Formula	System	Functional	Remark	Frozen-atom removal energy (to take neutral SiH far away with every atom frozen) [eV]
surface formed when 3.4 H atoms per nm² are added to clean Si(100) with p(2×2) dimer buckling	recoil ejection of SiH from the surface, SiH group with 3 Si–Si bonds to the solid and its Si at 1.39 Å below the outermost atom, launched as a whole along the outward normal, 1.18 nm² surface cell, T = 0 K	r²SCAN	this method missed its lab check on differences between elements' cohesive energies	6.95